Calculated properties

[HSE06 on r2SCAN+rVV10 geometries] the 180° domain wall on (100) in polar orthorhombic (Pca21) HfO2, with the tetragonal pattern kept and the polar layers shifted by half a cell, at -3% biaxial strain across the polar axis (remark: not checked against measurements): wall energy = 568.3 mJ/m²
[LDA on r2SCAN+rVV10 geometries] w-AlP with a 180° domain wall on (11-20), armchair wall separating inversion domains (remark: not checked against measurements): wall energy = 244.6 mJ/m², barrier for the whole wall to move one step = 236.8 mJ/m²